Computed values

r2SCAN+rVV10 predicts that AgBa₂Pt₃Sb₄ (#115) has a nearest-neighbour bond length d(Pt–Sb) of 2.69 Å, a nearest-neighbour bond length d(Ag–Sb) of 2.78 Å and a nearest-neighbour bond length d(Ba–Pt) of 3.56 Å.
HSE06 hybrid DFT predicts that Ba2RhOF6 (Cc) has a computed smallest direct gap of 1.83 eV.
r2SCAN+rVV10 predicts that BiSb₃Se₆ (#11) has a stiffness coefficient c46 of 5.3 GPa.
r2SCAN+U gives F₉O₃Ti₄ (#5) a net spin moment of 0.06 Bohr magnetons per atom.